Computed values

LAK gives a neutral interstitial copper atom (Cu_i) in SnGe4SiN8 (Pm) (28-atom host supercell, chemical potentials taken from the elemental phases) (remark: doubtful: it includes the strain energy of another functional's geometry) a formation energy of 3.04 eV.

DFT (PBEsol) predicts that a neutral C-on-Si antisite in GeSiC2 (R3m) (28-atom cell, from the pure elements) has a formation energy of 3.85 eV.

PBE+D3(BJ) predicts that a neutral tin-on-selenium antisite (Sn_Se) (next to 2 Sn and 1 Zr) in ZrSnS2Se2 (Pm) (24-atom host supercell, chemical potentials taken from the elemental phases) has a formation energy of 0.55 eV.

DFT (PBEsol) gives a neutral interstitial hydrogen atom (H_i) in Si4CGe3 (Amm2) (32-atom host supercell, chemical potentials taken from the elemental phases) a formation energy of -1.32 eV.

DFT-LDA predicts that a neutral Ba vacancy in ThCr2Si2-type BaRu2As2 (I4/mmm) (25-atom cell, from the pure elements) (remark: doubtful: it includes the strain energy of another functional's geometry) has a formation energy of 3.96 eV.

revPBE+D3(BJ) gives a neutral arsenic-on-phosphorus antisite (As_P) in In2PAs (P-4m2) (32-atom host supercell, chemical potentials taken from the elemental phases) (remark: doubtful: it includes the strain energy of another functional's geometry) a formation energy of 0.08 eV.

SevenNet-0 (machine-learned potential) predicts that a neutral P vacancy in Ga4As3P (P-43m) (32-atom cell, from the pure elements) has a formation energy of 2.77 eV.

MACE-MPA-0 (machine-learned potential) predicts that a neutral Si vacancy (site 4 of 4) in MoSi4C5 (P3m1) (40-atom cell, from the pure elements) has a formation energy of 5.27 eV.

PET-OMat-S (machine-learned potential) gives a neutral missing calcium atom (v_Ca) in CaCd2As2 (P-3m1) (30-atom host supercell, chemical potentials taken from the elemental phases) a formation energy of 3.79 eV.

MACE-MPA-0 (machine-learned potential) predicts that a neutral missing magnesium atom (v_Mg) in MgZnO2 (P3m1) (36-atom host supercell, chemical potentials taken from the elemental phases) has a formation energy of 6.59 eV.

DFT (PBEsol) gives a neutral missing palladium atom (v_Pd) in Lu2Pd2Pb (P4/mbm) (30-atom host supercell, chemical potentials taken from the elemental phases) (remark: doubtful) a formation energy of 1.67 eV.

PET-OMat-S (machine-learned potential) predicts that a neutral scandium-on-indium antisite (Sc_In) in Sc2InN3 (Immm) (30-atom host supercell, chemical potentials taken from the elemental phases) has a formation energy of -4.66 eV.

SevenNet-0 (machine-learned potential) predicts that a neutral missing selenium atom (v_Se) in Hg2SSe (P-4m2) (32-atom host supercell, chemical potentials taken from the elemental phases) has a formation energy of 1.17 eV.

r²SCAN+rVV10 predicts that a neutral missing hydrogen atom (v_H) in CdH2O2 (P-3m1) (30-atom host supercell, chemical potentials taken from the elemental phases) has a formation energy of 2.95 eV.

MACE-MPA-0 (machine-learned potential) predicts that a neutral missing antimony atom (v_Sb) in hexagonal trisodium antimonide (P63/mmc) (Na-rich environment, 24 atoms per supercell) has a formation energy of 0.51 eV.

MACE-MPA-0 (machine-learned potential) predicts that a neutral In vacancy in La2Ni2In (P4/mbm) (30-atom cell, from the pure elements) has a formation energy of 1.60 eV.

SevenNet-l3i5 (machine-learned potential) predicts that a neutral Ge-on-Sn antisite (site 2 of 2) in Sn3GeO8 (Immm) (24-atom cell, from the pure elements) has a formation energy of 0.55 eV.

PBE+D3(BJ) predicts that a neutral missing selenium atom (v_Se) (3-fold site) in rhombohedral diantimony triselenide (Se-rich environment, 35 atoms per supercell) has a formation energy of 1.63 eV.

DFT (PBE) gives a neutral interstitial fluorine atom (F_i) in GeSiO4 (C2221) (24-atom host supercell, chemical potentials taken from the elemental phases) a formation energy of 0.43 eV.

DFT (PBE) gives a neutral missing nitrogen atom (v_N) (site 3 of 4) in In3GaN4 (P3m1) (32-atom host supercell, chemical potentials taken from the elemental phases) a formation energy of 1.24 eV.

MACE-MPA-0 (machine-learned potential) gives a neutral missing hafnium atom (v_Hf) in HfNbC2 (P4/mmm) (32-atom host supercell, chemical potentials taken from the elemental phases) a formation energy of 7.07 eV.

rev-vdW-DF2 predicts that a neutral missing tellurium atom (v_Te) (site 4 of 4) in WMo3Te8 (P-6m2) (36-atom host supercell, chemical potentials taken from the elemental phases) has a formation energy of 2.78 eV.

MACE-MPA-0 (machine-learned potential) gives the neutral carbon self-interstitial (C_i) in MoSiC2 (P63mc) (32-atom host supercell, chemical potentials taken from the elemental phases) a formation energy of 2.28 eV.

DFT (PBE) predicts that a neutral missing titanium atom (v_Ti) (site 3 of 3) in TaTi3Si4 (Pmmm) (32-atom host supercell, chemical potentials taken from the elemental phases) (remark: doubtful: it includes the strain energy of another functional's geometry) has a formation energy of 1.75 eV.

r2SCAN meta-GGA predicts that a neutral C-on-Si antisite (site 3 of 4) in TaSi4C5 (P3m1) (40-atom cell, from the pure elements) has a formation energy of 4.32 eV.

DFT (PBEsol) predicts that a neutral missing antimony atom (v_Sb) (5-fold site) in CuZr2Sb3 (P-4m2) (24-atom host supercell, chemical potentials taken from the elemental phases) has a formation energy of 2.97 eV.

PBE+D3(BJ) predicts that a neutral gallium-on-aluminum antisite (Ga_Al) in In2GaAlN4 (Pm) (32-atom host supercell, chemical potentials taken from the elemental phases) (remark: doubtful: it includes the strain energy of another functional's geometry) has a formation energy of 1.63 eV.

vdW-DF2 predicts that a neutral missing zinc atom (v_Zn) (site 2 of 2) in Zn2GaAl3O8 (Cm) (28-atom host supercell, chemical potentials taken from the elemental phases) (remark: doubtful: it includes the strain energy of another functional's geometry) has a formation energy of 5.38 eV.

DFT-LDA predicts that a neutral missing zinc atom (v_Zn) (site 3 of 4) in MgZn4Te5 (Cm) (30-atom host supercell, chemical potentials taken from the elemental phases) (remark: doubtful: it includes the strain energy of another functional's geometry) has a formation energy of 2.43 eV.

SevenNet-l3i5 (machine-learned potential) gives a neutral missing osmium atom (v_Os) in osmium(IV) oxide (OsO2) (P42/mnm) (O-rich environment, 24 atoms per supercell) a formation energy of -1.87 eV.

DFT-LDA gives a neutral missing tellurium atom (v_Te) (site 3 of 5) in BiSb3SeTe5 (Cm) (30-atom host supercell, chemical potentials taken from the elemental phases) (remark: doubtful: it includes the strain energy of another functional's geometry) a formation energy of 1.44 eV.

MACE-MPA-0+D3(BJ) (machine-learned potential) predicts that the neutral selenium self-interstitial (Se_i) in bismuth oxyselenide (Bi2O2Se) (I4/mmm) (25-atom host supercell, chemical potentials taken from the elemental phases) has a formation energy of 1.72 eV.